First-principles data

* Zr3ZnO (Imma): r2SCAN meta-GGA formation energy from the elements -1.2 eV atom⁻¹